With r²SCAN, we obtain for a neutral vacant hafnium site (Va(Hf)) in Mg₂Hf₂Ti [I4/mmm] (supercell size: 25 atoms) a mean outward displacement of first-shell atoms from the defect site of 0.011 Å and a largest displacement magnitude among host-lattice atoms of 0.101 Å. Calculations on the (11-20) surface of Al2WO6 [P-31m] (9.5 Å film) with HSE yield a CBM depth below vacuum of 4.5 eV.